With mBEEF, we obtain for an Al substitutional on Si in C2 Si1 V3 (No. 194) (1 of 8 replaced) (remark: doubtful: it includes the strain energy of another functional's geometry) an energy of substitution of -0.3 eV. With DFT-LDA, we obtain for an Ir substitutional on Si in fluorite-type cobalt disilicide (1 of 32 replaced) (remark: doubtful) an energy of substitution of 1.2 eV. With r²SCAN+D4, we obtain for Cs substituting for K (next to 4 Bi, 1 K and 6 Na) in K3Na3Bi2 (P3m1) (1 in 12) an energy of substitution of 0.3 eV. With r2SCAN meta-GGA, we obtain for Li substituting for Mg in MgSc2Au4Al (R-3m) (1 in 4) an energy of substitution of 0.2 eV. With DFT (PBEsol), we obtain for Cu substituting for Ta in Ta (Im-3m) (1 in 32) an energy of substitution of 0.7 eV. With HSE06 hybrid DFT, we obtain for a Sn substitutional on Ga (site 3 of 3) in ordered In₀.₆₂₅Ga₀.₃₇₅Sb (No. 1) (1 of 6 replaced) (remark: doubtful: it includes the strain energy of another functional's geometry) an energy of substitution of 0.9 eV. With r2SCAN meta-GGA, we obtain for a Li substitutional on Si in Ni2 Si2 Zr1 (No. 139) (1 of 10 replaced) an energy of substitution of 2.5 eV. Calculations on a P substitutional on Te (5-fold site) in Sc4 Se1 Te4 (No. 12) (1 of 12 replaced) with DFT-LDA (remark: doubtful: it includes the strain energy of another functional's geometry) yield an energy of substitution of -0.1 eV.